amorphous InGaZnO4 (cooled at 270 K/ps), O atom (bonded to 2 In and 2 Zn; 3.63 Å from the defect) at an O vacancy (charge 0; the missing O was bonded to 2 In, 1 Ga and 1 Zn; nearest metals Ga at 1.5 Å, Zn at 2.2 Å, In at 2.3 Å, In at 2.8 Å and Ga at 3.3 Å); r2SCAN meta-GGA (remark: not checked against measurements; a learned potential made the glass; with the core hole its sign may differ); O 1s XPS binding energy shift (initial-state approximation) referenced to the mean of all O sites in the defect-free film 0.09 eV; O 1s binding energy shift in the initial-state approximation, relative to the same atom without the defect -0.04 eV
a-InGaZnO (In:Ga:Zn = 1:3:2), O atom (bonded to 2 In, 1 Ga and 1 Zn; to 2 In and 1 Ga without the defect; 2.58 Å from the defect) at interstitial H (charge -1; as H on metal; nearest metals Zn at 1.6 Å, Ga at 2.2 Å, Zn at 2.7 Å, Ga at 2.9 Å and In at 3.0 Å); r2SCAN meta-GGA (remark: not checked against measurements; a learned potential made the glass; usually not the lowest form at this charge; without the cell's charged background, about 0.2 eV higher per unit of positive charge; with the core hole its sign may differ); O 1s XPS binding energy shift (initial-state approximation) referenced to the mean of all O sites in the defect-free film -0.21 eV; O 1s binding energy shift in the initial-state approximation, relative to the same atom without the defect 0.15 eV
amorphous In-Ga-Zn oxide (In:Ga:Zn = 10:1:1), O atom (bonded to 2 In and 1 Zn; 2.76 Å from the defect) at an O vacancy (charge 0; the missing O was bonded to 2 In and 1 Zn; nearest metals In at 1.7 Å, In at 1.9 Å, Zn at 2.1 Å, In at 3.4 Å and In at 3.5 Å); r2SCAN meta-GGA (remark: not checked against measurements; a learned potential made the glass; it may ionize in a larger cell; with the core hole its sign may differ); O 1s XPS binding energy shift (initial-state approximation) referenced to the mean of all O sites in the defect-free film -0.36 eV; O 1s binding energy shift in the initial-state approximation, relative to the same atom without the defect 0.33 eV
a-InGaZnO (In:Ga:Zn = 1:4:1), O atom (bonded to 1 In, 1 Ga and 2 Zn; 3.78 Å from the defect) at interstitial H (charge -1; as a hydroxyl; nearest metals Ga at 2.4 Å, Zn at 2.6 Å, In at 2.8 Å, In at 2.9 Å and Ga at 3.2 Å); r2SCAN meta-GGA (remark: not checked against measurements; a learned potential made the glass; metals trap two of the electrons, and in HSE06 such forms are almost never as stable as charge +1; without the cell's charged background, about 0.2 eV higher per unit of positive charge; with the core hole its sign may differ); O 1s XPS binding energy shift (initial-state approximation) referenced to the mean of all O sites in the defect-free film 0.45 eV; O 1s binding energy shift in the initial-state approximation, relative to the same atom without the defect 0.10 eV
amorphous In-Ga-Zn oxide (In:Ga:Zn = 4:1:1), O atom (bonded to 1 In and 3 Zn; 2.83 Å from the defect) at interstitial H (charge -1; as H on metal; nearest metals In at 1.8 Å, Zn at 2.1 Å, In at 2.6 Å, Zn at 2.8 Å and In at 3.0 Å); r2SCAN meta-GGA (remark: not checked against measurements; a learned potential made the glass; usually not the lowest form at this charge; without the cell's charged background, about 0.2 eV higher per unit of positive charge; with the core hole its sign may differ); O 1s XPS binding energy shift (initial-state approximation) referenced to the mean of all O sites in the defect-free film 0.19 eV; O 1s binding energy shift in the initial-state approximation, relative to the same atom without the defect -0.25 eV
amorphous In-Zn-O with In:Zn = 1:1, O atom (bonded to 2 In and 1 Zn; 3.35 Å from the defect) at interstitial H (charge -1; as H on metal; nearest metals Zn at 1.7 Å, In at 1.8 Å, In at 3.1 Å, Zn at 3.1 Å and In at 3.3 Å); r2SCAN meta-GGA (remark: not checked against measurements; a learned potential made the glass; usually not the lowest form at this charge; includes a lasting rearrangement of the glass; without the cell's charged background, about 0.2 eV higher per unit of positive charge; with the core hole its sign may differ); O 1s XPS binding energy shift (initial-state approximation) referenced to the mean of all O sites in the defect-free film -0.38 eV; O 1s binding energy shift in the initial-state approximation, relative to the same atom without the defect -0.03 eV
amorphous In-Ga-Zn oxide (In:Ga:Zn = 5:1:6), O atom (bonded to 2 In and 2 Zn; 3.01 Å from the defect) at interstitial H (charge -1; as a hydroxyl; nearest metals In at 2.2 Å, Zn at 2.4 Å, Zn at 2.5 Å, In at 2.5 Å and In at 2.9 Å); r2SCAN meta-GGA (remark: not checked against measurements; a learned potential made the glass; metals trap two of the electrons, and in HSE06 such forms are almost never as stable as charge +1; includes a lasting rearrangement of the glass; without the cell's charged background, about 0.2 eV higher per unit of positive charge; with the core hole its sign may differ); O 1s XPS binding energy shift (initial-state approximation) referenced to the mean of all O sites in the defect-free film -0.08 eV; O 1s binding energy shift in the initial-state approximation, relative to the same atom without the defect 0.18 eV
amorphous In-Ga-Zn oxide (In:Ga:Zn = 4:2:3), O atom (bonded to 2 In and 1 Zn; to 3 In without the defect; 1.58 Å from the defect) at interstitial H (charge -1; as a hydroxyl; nearest metals In at 2.6 Å, In at 2.7 Å, In at 2.8 Å, In at 2.8 Å and Zn at 3.1 Å); r2SCAN meta-GGA (remark: not checked against measurements; a learned potential made the glass; it may ionize in a larger cell; metals trap two of the electrons, and in HSE06 such forms are almost never as stable as charge +1; includes a lasting rearrangement of the glass; without the cell's charged background, about 0.2 eV higher per unit of positive charge; with the core hole its sign may differ); O 1s XPS binding energy shift (initial-state approximation) referenced to the mean of all O sites in the defect-free film -0.56 eV; O 1s binding energy shift in the initial-state approximation, relative to the same atom without the defect -0.16 eV
amorphous In-Ga-O with In:Ga = 3:1, O atom (bonded to 3 In and 1 Ga; 2.95 Å from the defect) at an O vacancy (charge 0; the missing O was bonded to 2 In and 1 Ga; nearest metals Ga at 1.6 Å, In at 2.0 Å, In at 2.2 Å, Ga at 3.0 Å and In at 3.5 Å); r2SCAN meta-GGA (remark: not checked against measurements; a learned potential made the glass; with the core hole its sign may differ); O 1s XPS binding energy shift (initial-state approximation) referenced to the mean of all O sites in the defect-free film 0.66 eV; O 1s binding energy shift in the initial-state approximation, relative to the same atom without the defect -0.07 eV
a-InGaZnO (In:Ga:Zn = 5:1:3), O atom (bonded to 2 In and 2 Zn; 3.70 Å from the defect) at an O vacancy holding one H (charge +1; as H on metal; the missing O was bonded to 2 In, 1 Ga and 1 Zn; nearest metals In at 2.0 Å, In at 2.2 Å, Zn at 2.5 Å, Ga at 2.8 Å and Zn at 3.6 Å); r2SCAN meta-GGA (remark: not checked against measurements; a learned potential made the glass; the structure isn't a minimum in HSE06; without the cell's charged background, about 0.2 eV higher per unit of positive charge; with the core hole its sign may differ); O 1s XPS binding energy shift (initial-state approximation) referenced to the mean of all O sites in the defect-free film 0.40 eV; O 1s binding energy shift in the initial-state approximation, relative to the same atom without the defect 0.08 eV
amorphous Ga-Zn-O with Ga:Zn = 5:1, O atom (bonded to 4 Ga; 3.27 Å from the defect) at an O vacancy (charge +2; the missing O was bonded to 2 Ga and 1 Zn; nearest metals Ga at 2.0 Å, Zn at 2.4 Å, Ga at 2.9 Å, Ga at 3.0 Å and Ga at 3.1 Å); r2SCAN meta-GGA (remark: not checked against measurements; a learned potential made the glass; includes a lasting rearrangement of the glass; without the cell's charged background, about 0.2 eV higher per unit of positive charge; with the core hole its sign may differ); O 1s XPS binding energy shift (initial-state approximation) referenced to the mean of all O sites in the defect-free film -0.14 eV; O 1s binding energy shift in the initial-state approximation, relative to the same atom without the defect -0.01 eV
amorphous In-Zn oxide (In:Zn = 1:2), O atom (bonded to 2 In and 2 Zn; 3.80 Å from the defect) at interstitial H (charge +1; as a hydroxyl; nearest metals Zn at 2.4 Å, Zn at 2.6 Å, Zn at 2.6 Å, In at 2.7 Å and In at 2.8 Å); r2SCAN meta-GGA (remark: not checked against measurements; a learned potential made the glass; without the cell's charged background, about 0.2 eV higher per unit of positive charge; with the core hole its sign may differ); O 1s XPS binding energy shift (initial-state approximation) referenced to the mean of all O sites in the defect-free film 0.41 eV; O 1s binding energy shift in the initial-state approximation, relative to the same atom without the defect 0.16 eV